Calculated properties

C<sub>8</sub>H<sub>15</sub>NO<sub>2</sub> (P-1) was studied in r2SCAN+SOC, where its VB spin splitting equals 0.00 meV, its valence-band linear Rashba/Dresselhaus spin-splitting coefficient equals 0.00 eV Å, its conduction-band spin splitting Δ<sub>c</sub> equals 0.00 meV and its k-linear conduction-band spin-splitting coefficient equals 0.00 eV Å. Within r2SCAN meta-GGA, AlFeRhTi (F-43m) is found to have a ratio of bulk modulus to shear modulus of 1.58, a longitudinal sound velocity of 7.25 km/s, a transverse acoustic velocity of 4.25 km/s, an average sound velocity of 4.71 km/s, a characteristic Debye temperature Θ of 597 K and a minimal lattice thermal conductivity (k<sub>min</sub>) of 1.6 W/m·K. Within r2SCAN meta-GGA, Al<sub>3</sub>Ba<sub>2</sub> (Immm) is found to have a mean Ba Bader volume of 30.7 Å^3 and a mean Al Bader volume of 29.6 Å^3. Within r2SCAN meta-GGA, Sc3VC4 (Immm) is found to have a V-site V<sub>zz</sub> of -3.35 ×10²¹ V/m², an asymmetry parameter of the electric field gradient at V of 0.80, an absolute value of eQV_zz/h at the vanadium nucleus of 4.22 MHz, a highest V NQR frequency of 0.842 MHz, a C-site V<sub>zz</sub> of 1.43 ×10²¹ V/m² and an asymmetry parameter of the electric field gradient at C of 0.08. InPtZr<sub>2</sub> (P4/mmm) was studied in r2SCAN meta-GGA, where its average QTAIM charge of Zr equals 1.26 e, its average QTAIM charge of Pt equals -1.64 e and its average QTAIM charge of In equals -0.88 e. Within HSE06 hybrid DFT, O<sub>4</sub>OsRh (Cmmm) is found to have a theoretical E<sub>g</sub> of 0.7 eV. Within r2SCAN+rVV10, NiS2 (R-3m) is found to have a mean Ni Bader volume of 8.9 Å^3 and a mean S Bader volume of 20.7 Å^3. Within r2SCAN meta-GGA, Co<sub>5</sub>Fe<sub>3</sub> (C2) is found to have a Drude plasma frequency of 7.06 eV, an rms band velocity at the Fermi level of 6.22 ×10⁵ m/s, a ρλ of 7.93 ×10⁻¹⁶ Ω m², a ħω_p,min of 6.98 eV, a largest principal plasma frequency of 7.19 eV and a ρ<sub>0λ</sub> along the best axis of 7.36 ×10⁻¹⁶ Ω m². B<sub>2</sub>Ir<sub>3</sub>Pr (P6/mmm) was studied in r2SCAN meta-GGA, where its 5d-projected local density of states at the Fermi level per eV per praseodymium atom equals 0.71, its 5d-projected local density of states at the Fermi level per eV per iridium atom equals 0.37 and its 2p-projected local density of states at the Fermi level per eV per boron atom equals 0.14. Within r2SCAN meta-GGA, tetragonal CaNiRuP2 (#119) is found to have an electron occupation of the 3d subshell per nickel atom of 8.9, a nickel 3d band centre (filled states only, Fermi level at zero) of -2.70 eV, an electron occupation of the 4d subshell per ruthenium atom of 7.6, a ruthenium 4d band centre (filled states only, Fermi level at zero) of -3.25 eV, an electron occupation of the 3p subshell per phosphorus atom of 3.8 and a phosphorus 3p band centre (filled states only, Fermi level at zero) of -5.08 eV. Within r2SCAN+U, BaFe<sub>2</sub>LaO<sub>6</sub> (P4/mmm) is found to have a Ba-site V<sub>zz</sub> of 2.82 ×10²¹ V/m², an asymmetry parameter of the electric field gradient at Ba of 0.00, an absolute value of eQV_zz/h at the barium nucleus of 16.1 MHz, a highest Ba NQR frequency of 8.03 MHz, a La-site V<sub>zz</sub> of -1.14 ×10²¹ V/m² and an asymmetry parameter of the electric field gradient at La of 0.00. Bi<sub>2</sub>MgO<sub>4</sub> (P4<sub>2</sub>/mbc) was studied in r2SCAN meta-GGA, where its mean Bi Bader volume equals 24.3 Å^3, its mean Mg Bader volume equals 4.7 Å^3 and its mean O Bader volume equals 14.9 Å^3. Within r2SCAN meta-GGA, IK<sub>4</sub>O<sub>5</sub> (I4) is found to have a m<sub>h</sub> (∥ ab) of 38 mₑ and an effective hole mass along the crystallographic c axis of 20 mₑ. Within r2SCAN+rVV10, Bi<sub>5</sub>La<sub>2</sub>Rh<sub>3</sub> (Cmc2<sub>1</sub>) is found to have an electron occupation of the 6s subshell per bismuth atom of 1.7, a bismuth 6s band centre (filled states only, Fermi level at zero) of -11.40 eV, an electron occupation of the 6p subshell per bismuth atom of 3.1 and a bismuth 6p band centre (filled states only, Fermi level at zero) of -3.49 eV. Within r2SCAN+rVV10, I<sub>6</sub>PbSn<sub>2</sub> (R-3m) is found to have a m<sub>e</sub>* of 0.41 mₑ. Within r2SCAN meta-GGA, CaP<sub>2</sub>Pd<sub>5</sub>Y (P4/mmm) is found to have an electron occupation of the 4d subshell per yttrium atom of 2.0, an yttrium 4d band centre (filled states only, Fermi level at zero) of -3.58 eV, an electron occupation of the 4d subshell per palladium atom of 9.4, a palladium 4d band centre (filled states only, Fermi level at zero) of -3.47 eV, an electron occupation of the 3p subshell per phosphorus atom of 3.6 and a phosphorus 3p band centre (filled states only, Fermi level at zero) of -5.17 eV. Within HSE06 hybrid DFT, Pd<sub>6</sub>Si<sub>4</sub>Zr (P-6m2) is found to have a theoretical E<sub>g</sub> of 0.0 eV. Within r2SCAN meta-GGA, Fe<sub>2</sub>Sb<sub>3</sub>Se (Pm) is found to have a B<sub>0</sub> of 63 GPa. Au<sub>4</sub>GeInSb<sub>2</sub> (Fmmm) was studied in r2SCAN meta-GGA, where its calculated density equals 11.4 g/cm3. Within r2SCAN+rVV10, Ag<sub>2</sub>Cl<sub>13</sub> (P-1) is found to have a theoretical E<sub>g</sub> of 0.0 eV. Within r2SCAN meta-GGA, Nb<sub>12</sub>RuSn<sub>3</sub> (Pmmm) is found to have a bare Drude plasma energy of 2.40 eV, a lowest bare plasma energy over all polarisations of 2.20 eV, a lowest plasmon energy of 19.67 eV, a −ε<sub>1</sub>/ε<sub>2</sub> at 633 nm of 0.27, a solar absorptance α<sub>s</sub> (opaque) of 35 % and a visible transmittance T<sub>vis</sub> at a film thickness of 10 nm of 17 %. Within r2SCAN meta-GGA, La<sub>2</sub>LiS<sub>5</sub>Sc (Cmc2<sub>1</sub>) is found to have an energy separation ΔE to the next valence band of 0.02 eV. NiO<sub>12</sub>S<sub>2</sub> (P-1) was studied in r2SCAN+rVV10, where its magnetization M equals 0.0 μB/atom. Within r2SCAN+rVV10, Cl<sub>2</sub>N<sub>2</sub>Pb (C2/m) is found to have a hull distance of 66 meV per atom, a cohesive energy (E<sub>coh</sub>) of 3.89 eV atom⁻¹, a calculated density of 3.62 g/cm3 and a DFT+SOC formation energy of -0.767 eV atom⁻¹. Within r2SCAN meta-GGA, AlB<sub>2</sub> (aluminum diboride) (P6/mmm) is found to have a DOS at the Fermi level of 0.12 per eV per atom. Within r2SCAN meta-GGA, Ba5Bi2O10 (Cc) is found to have a stiffness matrix element C<sub>46</sub> of 1.6 GPa. K2Ti2O3Se2 (C2/m) was studied in r2SCAN+SOC, where its VB spin splitting equals 0.00 meV, its valence-band linear Rashba/Dresselhaus spin-splitting coefficient equals 0.00 eV Å, its conduction-band spin splitting Δ<sub>c</sub> equals 0.00 meV and its k-linear conduction-band spin-splitting coefficient equals 0.00 eV Å. Within r2SCAN meta-GGA, CaCu2Zn3 (P6/mmm) is found to have a DOS at the Fermi level of 0.39 per eV per atom. Within r2SCAN meta-GGA, Mg<sub>2</sub>O<sub>7</sub>S<sub>2</sub> (P-1) is found to have a bulk modulus B of 61.5 GPa. Ce<sub>2</sub>Li<sub>3</sub>PaS<sub>6</sub> (C2/m) was studied in r2SCAN meta-GGA, where its magnetization M equals 0.3 μB/atom. Within r2SCAN+rVV10, Mg<sub>4</sub>MnSe<sub>5</sub> (Cm) is found to have a magnetization M of 0.0 μB/atom. Within r2SCAN+rVV10, AcBr<sub>6</sub>CaK (P-31c) is found to have a K-site V<sub>zz</sub> of 0.35 ×10²¹ V/m², an asymmetry parameter of the electric field gradient at K of 0.00, an absolute value of eQV_zz/h at the potassium nucleus of 0.515 MHz, a highest K NQR frequency of 0.258 MHz, a Ca-site V<sub>zz</sub> of 0.067 ×10²¹ V/m² and an asymmetry parameter of the electric field gradient at Ca of 0.00.